Calculated properties

Crystal	Space group	Method	Remark	Highest optical phonon frequency at Γ [cm⁻¹]
ScRhCu2	P4/mmm	DFT-LDA	without LO-TO splitting	271